{"compound": "YRh₆As₄", "space_group": "No. 187", "method": "DFT (r2SCAN)", "interband ε2 (3 eV)": 15, "interband ε2 (5 eV)": 9.9}
{"compound": "CoGa₂Se₄", "space_group": "No. 164", "method": "r2SCAN+rVV10", "magnetic moment [μB per atom]": 0.14}